Computed values

DD-r2SCAN gives the Ruᵢ defect in GaN (gallium nitride) (spin magnetic moments of 0 and 1 μB in charge states +2 and +1, respectively) (remark: one charge is never the lowest (negative U)) a double donor level (2+/+) above E_v of 2.77 eV and a double donor level (2+/+) below E_c of 0.92 eV.
r2SCAN with HSE06 band edges + a polaron self-interaction correction gives Al on Hf's site in HfSiO4 (I41/amd) (remark: a charge may not be stable; the host's gap may be too narrow; the carriers probably lie mostly on the host's atoms; this method missed its lab check) an acceptor level (0/-) above E_v of 1.32 eV and an acceptor level (0/-) below E_c of 5.92 eV.
DD-RSH-CAM gives interstitial Cu in bixbyite In2O3 (Ia-3) (remark: a lower state may be missing; less sure for a partly filled d or f shell; the host's gap may be too wide; this method missed its lab check) a double donor level (2+/+) above E_v of 3.13 eV and a double donor level (2+/+) below E_c of 0.54 eV.
HSE06 predicts that the Hᵢ-N(P) complex in GaP (gallium phosphide) (lowest-energy structure taken separately for each charge) (remark: not checked against measurements) has an acceptor level (0/-) above E_v of 1.87 eV, a pressure derivative of the (0/-1) level position above the valence-band maximum of -80 meV/GPa and a pressure coefficient of E_C − ε(0/-1) of 60 meV/GPa.
HSE06 gives interstitial P in AlSb (F-43m) (remark: a lower state may be missing; spin-orbit coupling matters here, and is left out; this method missed its lab check) a transition level (+/-) above E_v of 0.68 eV and a transition level (+/-) below E_c of 1.08 eV.
HSE06 gives the Hᵢ defect in c-BAs (remark: not checked against measurements) a donor level (+/0) above E_v of 0.70 eV, a donor level (+/0) below E_c of 1.13 eV, an acceptor level (0/-) above E_v of 0.97 eV and an acceptor level (0/-) below E_c of 0.86 eV.
G0W0@r2SCAN + r2SCAN relaxation energies predicts that the Bᵢ defect in alpha-Si₃N₄ (#159) (remark: a lower state may be missing; a charge may not be stable; the host's gap may be too narrow; not converged with the cell's size; not checked against measurements) has a double acceptor level (-/2-) above E_v of 4.63 eV and a triple acceptor level (2-/3-) above E_v of 4.39 eV.
r2SCAN+rVV10 predicts that N on Te's site in free-standing monolayer 2H-MoTe2 (remark: such values missed their lab check) has a donor level (+/0) above E_v of -0.12 eV, a donor level (+/0) below E_c of 1.29 eV, a Fermi-level position of the +1/0 charge-state transition, with the vacuum level as zero of -5.20 eV, an acceptor level (0/-) above E_v of 0.60 eV, an acceptor level (0/-) below E_c of 0.57 eV and a Fermi-level position of the 0/-1 charge-state transition, with the vacuum level as zero of -4.48 eV.
HSE06 gives the Zr(Mo) defect in 2H-MoS₂ (#194) (remark: less sure for a partly filled d or f shell) an acceptor level (0/-) above E_v of 0.22 eV, an acceptor level (0/-) below E_c of 1.23 eV, a double acceptor level (-/2-) above E_v of 0.73 eV and a double acceptor level (-/2-) below E_c of 0.72 eV.
HSE06 predicts that the Ag(Ga) defect in InGaZnO₄ (indium gallium zinc oxide) (#10) (cation-ordered structure, total magnetic moment 1 μB for q = +1 and 0 μB for q = 0) has a donor level (+/0) above E_v of 0.29 eV and a donor level (+/0) below E_c of 2.73 eV.
HISS gives the P(Si) defect in α-quartz SiO₂ (#154) (total magnetic moment 1 μB for q = 0 and 0 μB for q = -1, metastable configuration at q = -1) (remark: one charge is never the lowest (negative U); this method missed its lab check) an acceptor level (0/-) above E_v of 6.50 eV and an acceptor level (0/-) below E_c of 2.47 eV.
dielectric-dependent range-separated hybrid r2SCAN predicts that S_Zr defect in a free-standing 1T-ZrS₂ monolayer (remark: one charge is never the lowest in HSE06 (negative U); an unsure charge correction; such values missed their lab check) has a double donor level (2+/+) above E_v of 0.99 eV, a double donor level (2+/+) below E_c of 1.86 eV and a Fermi-level position of the +2/+1 charge-state transition, with the vacuum level as zero of -6.51 eV.
DD-RSH-CAM gives the Alᵢ defect in Dy₂O₃ (dysprosium oxide) (#206) (remark: a lower state may be missing; a charge may not be stable; the host's gap may be too wide; this method missed its lab check; 4f levels left out) a double donor level (2+/+) above E_v of 5.72 eV, a double donor level (2+/+) below E_c of 1.01 eV, a donor level (+/0) above E_v of 5.74 eV and a donor level (+/0) below E_c of 1.00 eV.
DD-r2SCAN gives the Nᵢ defect in monoclinic Ga₂O₃ (total magnetic moment 1 μB for q = +2 and 2 μB for q = +1, metastable configuration at q = +2) a double donor level (2+/+) above E_v of 1.92 eV and a double donor level (2+/+) below E_c of 3.62 eV.
r2SCAN+rVV10 + SOC predicts that an interstitial of Ni within the atomic layer of free-standing single-layer InSe (remark: such values missed their lab check) has a donor level (+/0) above E_v of 0.59 eV, a donor level (+/0) below E_c of 1.45 eV and a Fermi-level position of the +1/0 charge-state transition, with the vacuum level as zero of -5.65 eV.
r2SCAN+rVV10 predicts that As_S defect in a free-standing 1T-SnS₂ monolayer (remark: such values missed their lab check) has a transition level (+/-) above E_v of 0.93 eV, a transition level (+/-) below E_c of 1.02 eV and a Fermi-level position of the +1/-1 charge-state transition, with the vacuum level as zero of -6.18 eV.
r2SCAN+rVV10 gives free-standing puckered SnS ML with Zn at one Sn site (remark: such values missed their lab check) a transition level (0/2-) above E_v of 1.96 eV, a transition level (0/2-) below E_c of -0.09 eV and a Fermi-level position of the 0/-2 charge-state transition, with the vacuum level as zero of -2.99 eV.
DD-r2SCAN gives the V(P) defect in InP (indium phosphide) (spin magnetic moments of 1 and 0 μB in charge states 0 and -1, respectively) (remark: one charge is never the lowest (negative U)) an acceptor level (0/-) above E_v of 0.96 eV and an acceptor level (0/-) below E_c of 0.52 eV.
G0W0@r2SCAN + r2SCAN+rVV10 relaxation energies gives the Asᵢ defect in Ge₄Se₃S (#2) (ordered alloy) (remark: a lower state may be missing; a charge may not be stable; not converged with the cell's size; not checked against measurements) a transition level (3+/+) above E_v of 0.21 eV.
r2SCAN predicts that nitrogen incorporated in place of oxygen in an amorphous oxide of In, Ga and Zn in the atomic ratio 1:4:1 (site: O, original bonds: O–Ga 1.83 Å, O–Ga 1.92 Å, O–Ga 2.15 Å) (remark: a learned potential made the glass; not checked against measurements, and a related check on crystals missed; one site in one model; includes a lasting rearrangement of the glass) has a transition level (+/-) above E_v of 0.90 eV.
r2SCAN with HSE06 band edges + a polaron self-interaction correction predicts that the Ge(Hf) defect in HfZrO₄ (hafnium zirconium oxide) (#2) (ordered alloy) (remark: a charge may not be stable; the host's gap may be too narrow; the carriers probably lie mostly on the host's atoms) has a donor level (+/0) above E_v of 0.83 eV and a donor level (+/0) below E_c of 4.55 eV.
rev-vdW-DF2 gives substitutional sulfur on the tungsten sublattice of an unsupported 2H-WS₂ monolayer at 4% tensile biaxial strain (remark: such values missed their lab check) an acceptor level (0/-) above E_v of 1.14 eV, an acceptor level (0/-) below E_c of -0.13 eV and a Fermi-level position of the 0/-1 charge-state transition, with the vacuum level as zero of -4.60 eV.
r2SCAN with HSE06 band edges gives the Bᵢ defect in rhombohedral AlF₃ (remark: a lower state may be missing; an unsure finite-size correction; the host's gap may be too narrow) a transition level (3+/+) above E_v of 5.07 eV and a transition level (3+/+) below E_c of 5.45 eV.
G0W0@r2SCAN + r2SCAN relaxation energies gives the Taᵢ defect in rutile GeO₂ (#136) (remark: a lower state may be missing; spin-orbit coupling matters here, and is left out; less sure for a partly filled d or f shell; an unsure finite-size correction; the host's gap may be too narrow; not converged with the cell's size; not checked against measurements) a transition level (5+/3+) above E_v of 2.31 eV and a transition level (3+/+) above E_v of 3.75 eV.